Calculated properties

Crystal; Space group; Functional; Remark; Net magnetic moment [μB/atom]
intermetallic Lu6MgPt7; #148; MS2; -; 0.00
Ca6Ir; R-3; r2SCAN; the magnetic order is undecided; 0.04
intermetallic Ta3Co16; #176; r2SCAN; -; 0.89
Mo2Te3Se; R3m; r2SCAN+rVV10; -; 0.00